Simulation summary

1. YSi2 (P6/mmm), Al substituting for Si, 1 in 24: HSE06 hybrid DFT (remark: doubtful: it includes the strain energy of another functional's geometry) energy of substitution -0.29 eV
2. SiSe₂ (silicon diselenide) (P2₁/c), point defect Ru_Si (site 2 of 2), 1 in 8: r²SCAN+rVV10+SOC energy of substitution 2.13 eV
3. Ti3Sn (Pm-3m), Ta substituting for Sn, 1 in 8: r2SCAN meta-GGA energy of substitution 1.23 eV
4. MgBi2O6 (P42/mnm), Ti substituting for Mg, 1 in 4: HSE06 hybrid DFT energy of substitution -2.61 eV
5. Al6C3N2 (R-3m), Fe substituting for Al (next to 3 C), 1 in 24: optPBE-vdW (remark: doubtful) energy of substitution 2.37 eV
6. Co1 Ge2 In3 Sc3 (P31m), point defect Pb_Ge, 1 in 6: SOGGA11 (remark: doubtful: it includes the strain energy of another functional's geometry) energy of substitution 1.04 eV
7. O6 Pd2 Zr1 (P3̄1m), point defect Ag_Pd, 1 in 6: r²SCAN+D3(BJ)-ATM energy of substitution 2.71 eV
8. Fe1 Nb6 Sn1 (Pm3̄), point defect Ti_Nb, 1 in 24: r2SCAN meta-GGA energy of substitution -1.99 eV
9. As₂Se₃ (arsenic triselenide) (C2/m), point defect Mn_As (6-fold site), 1 in 12: r²SCAN+rVV10 energy of substitution -1.54 eV
10. O6 Pb1 Sn1 Sr2 (P2₁/c), point defect Sb_Pb, 1 in 4: HSE06 hybrid DFT (remark: doubtful: it includes the strain energy of another functional's geometry) energy of substitution -2.00 eV
11. In2 N1 Zr6 (Fm3̄m), point defect P_N, 1 in 4: DFT-LDA energy of substitution 2.13 eV
12. Al2 S1 Se2 (I4₁md), point defect As_S, 1 in 6: DFT-LDA (remark: doubtful: it includes the strain energy of another functional's geometry) energy of substitution 2.62 eV